DFT results

KSc4As2Te3 (space group P63/mmc); r2SCAN; γ (most stable face and termination) 0.52 J/m2